a Si dangling bond (backed by three N) with P in place of the Si near the interface of SiO2 on Si3N4 (model 2), 2.3 Å into the amorphous Si3N4 from interface 1 by DFT-HSE06 (remark: one site in one model; a metastable level; the defect moves or rebonds away from this site; its depth differs with its charge; this method missed its lab check) → -1/-2 CTL referenced to the VBM of amorphous Si3N4 2.87 eV
8-formula-unit BaZrO3 perovskite supercell with 1 Na substituted for Ba and 1 F for O, lowest-energy configuration found, zero stress, space group Amm2 by r2SCAN+rVV10 (remark: not checked against measurements) → largest oxygen shift from the ideal position 0.24 Å, largest fluorine shift from the ideal position 0.20 Å
(111) face of bare iridium, ordered monolayer of the phosphonic acid C18H39O3P (R-PO(OH)2 → RPO3H* + ½ H2, R = octadecyl), 1-molecule cell, 5.24 molecules/nm² by optB88-vdW on rev-vdW-DF2 geometries (remark: this kind of calculation missed its lab check; such changes were mostly too negative; noisy by about 0.05 eV) → work-function modification Δϕ due to the coating -2.66 eV
tin interstitial in amorphous SiOCN with 11% hydrogen, defect charge 0, ensemble average over cells by HSE06 on r2SCAN geometries (remark: not checked against measurements; the glass is a bond-switching model; a lower path may be missing) → diffusion barrier for 10 Å of travel starting at the global-minimum site 2.99 eV
freestanding (112)-oriented tetragonal ZrO2 (P42/nmc) thin film with a thickness of 8 cation layers, indexing cell: 3.6 × 3.6 × 5.2 Å, in-plane lattice: relaxed, reference area: as cut, surfaces: bare by LDA on r2SCAN+rVV10 geometries (remark: not checked against measurements; the film left that phase as it relaxed, and what it became depends on the search) → surface excess energy per unit area relative to the parent crystal, averaged over both sides 1.217 J m⁻², energy above the bulk monoclinic (P21/c) polymorph 405.8 meV per cation
hydroxylated (101) face of α-cristobalite SiO2 with 4.9 OH nm⁻² present as single silanols, band of the Hf-O stretch of OH bonded to Hf (one mode per cell) at the reacting site after the step Hf-O-H* + AlMe3 → Hf-O-AlMe2* + CH4 (earlier: HfCl4 binds at O-H and loses Cl as HCl, then H2O replaces the grafted group's Cl with OH, releasing HCl (three times)), in-plane cell area of 1.6 nm² by r2SCAN+rVV10 (remark: such values missed their lab check in r2SCAN+rVV10; the product may have lower forms; less sure, as it couples to atoms that were held) → vibrational frequency in the harmonic approximation 617 cm^-1
amorphous Al2O3 with 7.2 OH groups/nm², surface Al atom (bonded to 4 O; 3.0 Å below the adsorbate-free surface's top heavy atom) beside the adsorbed product of the step O-H* + InMe3 → O-InMe2* + CH4, adsorbed at a surface density of 0.90 × 10¹⁴ per cm² by r2SCAN+rVV10 (remark: one small patch, and a learned potential made the glass; the surface is metastable, as it has a lower form; the product may have lower forms) → d_min(Al–O) 1.77 Å, longest Al–O bond length 1.80 Å
ZnO (space group P63mc), Na substituting for Zn at an a-type threading edge dislocation (TED), Burgers vector 1/3⟨11-20⟩, line along [0001], glide plane (1-100), core structure: 8 ring, one defect per 10.4 Å of line by HSE06 on r2SCAN geometries (remark: the same calculation in r2SCAN missed its lab check in Si) → segregation energy to the dislocation for charge state -1, sign chosen so that positive means attraction 0.93 eV
gaseous SeMe(NHtBu), name: (tert-butylamido)(methyl)selenium by r2SCAN-D4//ωB97X-D3(BJ) (remark: not checked against measurements; an electronic state is unsure; the ion is at best metastable) → anion vertical detachment energy (anion consists of loosely bound fragments) 2.22 eV
one zirconium atom on free-standing graphene with a single carbon vacancy whose 3 rim atoms are replaced by nitrogen, in its most strongly bound position by r2SCAN+rVV10 → atom-to-midplane distance of the sheet 1.27 Å, electrons lost by Zr according to Bader charge analysis 1.93 e, minimum Zr–N separation 2.07 Å, minimum Zr–C separation 2.34 Å
zinc-blende-type ZnO alloyed with Na and Sc at cation fractions of 25% and 25%, respectively, σ = 0, single SQS configuration, Zn24Na12Sc12O48 by r2SCAN+rVV10 → unit-cell volume per cation site 26.16 Å3
breaking of the silicon-silicon bond in SiH2(SiH3)-SiH3 (a molecular model of silicon) by the F⁻ ion in water, microsolvated by 6 extra waters, 1 mol/L etchant, associative route by LC-ωPBE-D3(BJ)/SMD//B3LYP-D4 (remark: this method missed its lab check; no saddle was found, so a constrained structure stands in for it) → ΔG(TS2, Si–Si cleavage) vs. separated reactants at 25 °C 106.3 kJ mol⁻¹, G(TS3, Si-O forming) − G(separated reactants) at 25 °C 116.4 kJ mol⁻¹
C diffusion away from the bulk at the Si-terminated ZrSi2(021) surface, axes c < a < b, 1.6 C atoms/nm², from its most stable site 2.58 to 5.16 Å deep to that up to 2.58 Å deep by RPBE on rescaled rev-vdW-DF2 geometries (remark: not checked against measurements) → ZPE-uncorrected overall barrier 0.84 eV
bare Si(100) slab with p(2×2) dimer buckling, C atom (in C6H16NSi; bonded to H, 2 C and N; one of 2 alike) of reacted SiH3(NiPr2) (split into C6H16NSi (on Si) and H (on Si)), adsorbed at a surface density of 0.85 × 10¹⁴ per cm² by HSE06 ΔSCF on r2SCAN+rVV10 geometries (remark: not checked against measurements; other products may be lower) → core-level C 1s binding-energy shift (relative to C bonded to H, N and 2 C in gaseous SiH3(NiPr2)) 0.00 eV
Cu2O (space group Pn-3m), interstitial H, net spin 0 μB at charge +1 and 1 μB at charge 0, in a metastable form at charge +1 by DD-r2SCAN (remark: such barriers missed their lab check, and real ones can be far lower) → classical hole-capture energy barrier from the crossing of the configuration-coordinate curves, initial charge 0 0.26 eV, Marcus hole-capture barrier, q = 0 0.22 eV
amorphous indium gallium zinc oxide with an atomic ratio of In:Ga:Zn = 1:3:6, O atom (neighbours Ga at 1.82 Å (which has 4 O), Zn at 1.91 Å (4 O), Zn at 1.97 Å (4 O)), quenched structure 6, no defects, broadening of 1 eV, energy axis shifted so the ZnO peak matches experiment by LAK with a full core hole on r2SCAN geometries (remark: such values missed their lab check; a learned potential made the glass) → E_onset (O K-edge, σ = 0.25 Mb) 532.21 eV, centroid energy of the O K-edge absorption spectrum between 528 and 548 eV 538.55 eV, energy of the 1st of 2 peaks in the oxygen K-edge X-ray absorption spectrum 535.4 eV, O K-edge NEXAFS peak energy (2nd peak out of 2) 543.2 eV
gas-phase reaction of WBr5 with (CH3)2NNH2 to form W(CH3N(CH3)NH)Br4 by proton transfer and HBr elimination by ωB97M-V//ωB97X-D3(BJ) (remark: this method missed its lab check on activation energies; strong spin-orbit coupling is left out) → enthalpy of the doublet transition state relative to the separated reactants at 298 K -34.9 kJ mol⁻¹
amorphous indium gallium zinc oxide with an atomic ratio of In:Ga:Zn = 5:1:3, Ga atom (neighbours O at 1.89, 1.91, 1.98 and 2.11 Å; H at 1.61 Å; nearest metal In at 2.99 Å; 1.61 Å from the defect) at an O vacancy with one H 3.8 Å away (charge -1; as H on metal; the missing O was bonded to 1 Ga and 2 Zn; the metals nearest to the vacant site are In at 1.6 Å, In at 1.8 Å, Zn at 1.9 Å, Zn at 3.5 Å and In at 3.6 Å) by LAK on r2SCAN geometries (remark: such values missed their lab check; a learned potential made the glass; it may ionize in a larger cell; metals trap two of the electrons, and in HSE06 such forms are almost never as stable as charge +1) → ⁷¹Ga quadrupolar coupling constant C_Q 10.6 MHz, quadrupolar asymmetry 0.83
short-circuited Mo(110)/Hf0.5Zr0.5O2(001)/Mo(110) capacitor with a polar Pca2_1 film, 8 cation planes thick, ordered alloy, bcc Mo strained to fit the film, abrupt single-domain model, polarization counted from cubic fluorite, with Ti in place of the metal of the electrode's first plane at its top interface, at the bottom electrode by TASK on r2SCAN+rVV10 geometries (remark: the same calculation in r2SCAN+rVV10 missed its lab check; a band edge is near the Fermi level in r2SCAN+rVV10, so carriers may spill into the film; electrons in the film probably pin an interface's barrier; includes any change in the interface's bonding) → Φn(P away from electrode) − Φn(P toward electrode) -0.19 eV
reaction MoH2(EtCp)2* → MoH2(cyclo[C(CHCH3)CHCHCHCH])(EtCp)* + H* on Mo(110) precovered with 9.1 NH per nm², in-plane cell area 1.75 nm² by rev-vdW-DF2 (remark: this method missed its lab check on clean surfaces' barriers; the layer has a lower arrangement that the search missed; the layer rearranges into a higher form than its reference, and a lower one may exist) → ETS − E(gas-phase reactant) -1.91 eV, change in transition-state energy from the clean surface, with both energies relative to the gas 2.56 eV
substitutional W on the Ni site at the NiAl(110)/Ru(0001) coincidence interface, on the Ni site 1.3 Å from the interface, 1 solute atom per 0.93 nm², 8:15 surface cell match, 30° rotation, Ru strained by -0.2% and -2.2% by DFT-r2SCAN (remark: not checked against measurements; an idealized interface, with no sites tried inside the Ru) → segregation energy E_seg (zero: solute substituting in bulk NiAl, negative: bound) -0.79 eV
bilayer of GaSe-type GaInS2 (S-In-Ga-S from the bottom) on GaSe midway between AbbA BaaB and AbbA CbbC stacking, stacking written from the bottom layer up, anion sites capitalized, lattice mismatch fully accommodated by strain by DFT (LDA) (remark: not checked against measurements) → relative energy with respect to AbbA BaaB stacking 15.36 meV per unit cell, perpendicular distance between facing atomic planes of neighbouring layers 3.123 Å, potential step (top vacuum minus bottom vacuum) 283.5 mV
Si- and Ce-codoped o-ZrO2 (Pca2₁), Si at 3.12% and Ce at 3.12% of the cation sublattice, cell and ions relaxed to zero stress, single Zr30SiCeO64 SQS cell, single-domain state, 1 along the long axis, 3 along P measured from the fluorite phase by DFT-PBEsol (remark: not checked against measurements) → C11 324 GPa, C22 364 GPa, C33 361 GPa, C23 128 GPa, C13 106 GPa, C12 130 GPa
clean c-TaN(100) with a distorted structure, F atom (bonded to C; F-C 1.42 Å; one of 3 alike) of intact adsorbed hexafluorobutadiene, adsorbed at a surface density of 0.65 × 10¹⁴ per cm² by r2SCAN+rVV10 (remark: the thin slab distorts; the surface is metastable, as it has a lower form; at best metastable, as a reacted form is lower) → perpendicular height above the outermost heavy atom of the adsorbate-free substrate 1.9 Å
HfZrO4 (space group Pc), Au on Hf's site, net spin 0 μB at charge -3 and 1 μB at charge -4 by DFT-HSE06 (remark: it has rearranged away from the named sites; one charge is never the lowest (negative U)) → mass-weighted displacement ΔQ between charge states -3 and -4 7.83 amu^½ Å, largest atomic displacement between the -3 and -4 charge states 0.58 Å
Si0.5Ge0.5(100), with OH on each dimer's Si and H on its Ge, on alternate sides of the row, surface Ge atom (bonded to H, Si and Ge, and to Mo of the adsorbate; 1.4 Å below the adsorbate-free surface's top heavy atom) beside reacted MoF6 (split into F5Mo (on Ge) and F (on Si)), coverage 0.82 per nm² by PBEsol ΔSCF on r2SCAN+rVV10 geometries (remark: its lab check passed, but had no case like this; one random arrangement of the alloy; a 3p hole stands in for the 3d one; other products may be lower; less sure, as electrons probably drifted into a level that the hole pulls down) → binding energy Eb of the germanium 3d5/2 level with respect to the vacuum level of the surface without adsorbates (calibrated to one measured line) 33.36 eV, germanium 3d5/2 core-electron binding energy shift (ΔCEBE) from the same level in the substrate -0.01 eV
wurtzite AlN (space group P63mc), (B_{Al} + S_{N}) complex, q = 0, S = 1/2, approximate Cs symmetry by DFT-HSE06 (remark: this charge is never the stable one) → N↑ − N↓ summed over all Al atoms 0.27 electrons, N↑ − N↓ summed over all B atoms 0.47 electrons, N↑ − N↓ summed over all N atoms 0.24 electrons, N↑ − N↓ summed over all S atoms 0.01 electrons
bond scission in adsorbed CH3CCH2 yielding CH3CCH* + H* on the Ni/Si termination of NiSi(010) (Miller indices for b < a < c) by optB88-vdW//rev-vdW-DF2 (remark: the same calculation in rev-vdW-DF2 missed its lab check) → forward activation barrier from the adsorbed reactant 0.71 eV
aqueous cleavage of the Si-Si bond of SiH-Si at a corner of a ten-atom silicon cage capped with H, as on a (111) face (a cluster model of silicon), by HF2⁻ with NH4⁺, 3 more waters included explicitly, 1 mol dm⁻³ etchant with its components already associated, proceeds associatively by r2SCAN-D4/SMD//B3LYP-D4 (remark: this method missed its lab check; the change with temperature is unreliable; rough, as its top isn't a saddle) → log10 of the per-bond transition state theory rate in s⁻¹ at 80 °C with 1 M preformed etchant complex -6.6
In-Ga-O in the amorphous phase (In:Ga at. ratio 3:1), In atom (bonded to 6 O; 2.49 Å from the defect) at interstitial H (charge +1; as a hydroxyl; nearest metals Ga at 2.5 Å, In at 2.5 Å, In at 2.6 Å, In at 2.6 Å and In at 3.1 Å) by DFT-r2SCAN (remark: such values missed their lab check, which had only other elements; a learned potential made the glass) → ¹¹⁵In nuclear quadrupole coupling constant (C_Q) -264 MHz, quadrupolar asymmetry 0.32
clean monoclinic HfO2(001) slab, C atom (in C6H15O3Si; bonded to 2 H, O and C; C-O 1.49 Å, C-C 1.50 Å) of reacted Si(OEt)4 (split into C6H15O3Si (on Hf and O) and C2H5O (on Hf)), adsorbed at a surface density of 0.95 × 10¹⁴ per cm² by PBEsol ΔSCF on r2SCAN+rVV10 geometries (remark: its lab check passed, but had no case like this; the surface is metastable, as it has a lower form; other products may be lower) → binding energy Eb of the carbon 1s level with respect to the vacuum level of the surface without adsorbates (calibrated to one measured line) 292.82 eV
NiAl (space group Pm-3m), vacancy-mediated bismuth diffusion, substitutional on the Al site, paired with V_Al by DFT-r2SCAN → Bader atomic charge of bismuth in the transition-state configuration -0.08 e, local magnetic moment on Bi in the transition state 0 μB, transition-state relaxation volume 12.2 Å3, minimum Bi-Ni distance at the transition state 2.56 Å, minimum Bi-Al distance at the transition state 2.93 Å